Calculated properties

According to HSE06 hybrid DFT, cubic CrCs₂Br₆ (#225) has a max. abs. magnetic moment per Cr atom (within atomic spheres) of 2.89 Bohr magnetons. According to HSE06 hybrid DFT, triclinic Co₂HTeO₆ (#1) has a max. abs. magnetic moment per Co atom (within atomic spheres) of 2.54 Bohr magnetons. At the HSE06 hybrid DFT level, CeAc2NiO6 (C2/m) shows a max. abs. magnetic moment per Ni atom (within atomic spheres) of 1.71 Bohr magnetons. According to HSE06 hybrid DFT, NiGeTeO6 (P-31c) has a max. abs. magnetic moment per Ni atom (within atomic spheres) of 1.77 Bohr magnetons. At the HSE06 hybrid DFT level, monoclinic CdNaK₂F₆ (#14) shows a max. abs. magnetic moment per Cd atom (within atomic spheres) of 0.23 Bohr magnetons and a max. abs. magnetic moment per F atom (within atomic spheres) of 0.22 Bohr magnetons. According to HSE06 hybrid DFT, Mo2O5 (Pmmn) has a max. abs. magnetic moment per Mo atom (within atomic spheres) of 0.36 Bohr magnetons. According to HSE06 hybrid DFT, monoclinic W₂VAlO₈ (#13) has a max. abs. magnetic moment per V atom (within atomic spheres) of 1.58 Bohr magnetons and a max. abs. magnetic moment per W atom (within atomic spheres) of 0.37 Bohr magnetons. At the HSE06 hybrid DFT level, rhombohedral TiSc₃Mg₂S₈ (#166) shows a max. abs. magnetic moment per Ti atom (within atomic spheres) of 0.81 Bohr magnetons. According to HSE06 hybrid DFT, Ag3InF8 (P1) has a max. abs. magnetic moment per Ag atom (within atomic spheres) of 0.62 Bohr magnetons and a max. abs. magnetic moment per F atom (within atomic spheres) of 0.18 Bohr magnetons. At the HSE06 hybrid DFT level, orthorhombic TiInSr₂S₅ (#36) shows a max. abs. magnetic moment per Ti atom (within atomic spheres) of 0.81 Bohr magnetons. At the HSE06 hybrid DFT level, NdTbBr5 (P21/m) (remark: 4f moments left out) shows a max. abs. magnetic moment per Nd atom (within atomic spheres) of 0.17 Bohr magnetons and a max. abs. magnetic moment per Tb atom (within atomic spheres) of 0.16 Bohr magnetons. At the HSE06 hybrid DFT level, LiMnPO4 (Cmcm) shows a max. abs. magnetic moment per Mn atom (within atomic spheres) of 4.26 Bohr magnetons. When LiMnPO4 (olivine, Pnma) is measured, the ordered moment is 5.2 μB (for Mn, neutron diffraction).